Calculated properties

crystal	symmetry	system	method	remark	surface energy [J/m²]
orthorhombic GaHfGe	Cmcm, #63	(1 3 1)-oriented surface	r²SCAN	-	1.40
tetragonal BeHgTe2	I-42d, #122	(1 1 0)-oriented surface	r²SCAN	-	0.26
monoclinic Al2Te3 (dialuminum tritelluride)	Cc, #9	(2 0 1)-oriented surface	r2SCAN+rVV10	-	0.44
Bi2O2(BO3)	Cmc21	(311) surface	r²SCAN	-	0.51
hexagonal Rh2Mg5	P63/mmc, #194	(11-20)-oriented surface	GGA-PBEsol	-	1.17
tetragonal ZnBeSi2P4	I-42m, #121	(1 1 0)-oriented surface	r²SCAN	may be polar	1.20
monoclinic CdAg2SiSe2S2	C2, #5	(1 0 0)-oriented surface	r²SCAN	-	0.28
Y3As2S	Immm	(105) surface	r2SCAN+rVV10	-	1.10
monoclinic NbNdCa2O6	Pc, #7	(1 0 -1)-oriented surface	r²SCAN	-	1.24
rhombohedral Bi3LuO6	R-3, #148	(11-20)-oriented surface	r²SCAN	-	0.25
tetragonal GaMg2AgS4	I-42m, #121	(1 0 1)-oriented surface	r2SCAN+rVV10	-	0.77
monoclinic Ag2Te2S	C2/m, #12	(0 0 1)-oriented surface	r2SCAN+rVV10	-	0.35
rhombohedral Ga2La2Se	R-3m, #166	(01-18)-oriented surface	r2SCAN+D4	-	1.09
orthorhombic Ni5Sc9Ge8	Immm, #71	(0 1 5)-oriented surface, ISPIN = 1	r²SCAN	-	1.56
inverse spinel NiFe2O4	Imma	(211) surface	r²SCAN	may be polar	1.53
monoclinic Ag3KTe2	C2/m, #12	(2 0 -5)-oriented surface	r2SCAN+rVV10	perhaps lowered by a distortion	0.41
orthorhombic Ir3Li	Imm2, #44	(0 3 1)-oriented surface	r²SCAN	-	2.49
rhombohedral FeInB2O6	R-3, #148	(10-14)-oriented surface	r2SCAN+U	-	0.88
monoclinic HgWO4 (mercuric tungstate)	C2/c, #15	(1 1 0)-oriented surface	r²SCAN	may be polar	0.97
orthorhombic MgYbGe	Pnma, #62	(0 1 3)-oriented surface	r²SCAN	-	1.00
monoclinic RuY6Se5	C2/m, #12	(0 1 0)-oriented surface	r²SCAN	-	0.75
MgMoN2	P63/mmc	(0001) surface	r²SCAN	-	2.73
cubic HfOS (hafnium oxysulfide)	P213, #198	(2 2 1)-oriented surface	r²SCAN	-	1.01
defect chalcopyrite CdGa2Se4	I-4	(100) surface	r2SCAN+rVV10	-	0.63